Crystal  Symmetry  Theory  Result
Sc2WOs4IrB2  P4/mbm  DFT-r2SCAN  calculated band gap 0.00 eV
NbBaRbO4  P2_12_12_1, No. 19  DFT-r2SCAN  ρ_calc 4.69 g/cm3; energy relative to the most stable decomposition products -9 meV atom⁻¹; E_coh per atom 5.80 eV atom⁻¹
Ti4MgLiK3Te9  P3m1, No. 156  DFT-r2SCAN  ρ_calc 4.65 g/cm3; energy relative to the most stable decomposition products 46 meV atom⁻¹; E_coh per atom 3.51 eV atom⁻¹
hexagonal perovskite NiBaO3  -  derived from r²SCAN and from the RPA on formation and cohesion (on r²SCAN's orbitals)  absolute difference between the RPA and DFT formation energies 0.07 eV atom⁻¹
MoZrN2  P6_3/mmc, No. 194  DFT-r2SCAN  ρ_calc 8.20 g/cm3; E_coh per atom 6.16 eV atom⁻¹; total DOS at the Fermi energy 0.263 per eV per atom
TiFeAsSe2  P2_1/m, No. 11  r²SCAN+rVV10  ΔHf -0.79 eV atom⁻¹
Al2Co5Te3  P2_1/m, No. 11  r²SCAN+rVV10  ρ_calc 7.14 g/cm3; energy relative to the most stable decomposition products 235 meV atom⁻¹; E_coh per atom 4.06 eV atom⁻¹; total DOS at the Fermi energy 0.43 per eV per atom
VCuRb2O4  P2_1/m, No. 11  DFT-r2SCAN  magnetization M 0.00 μ_B/atom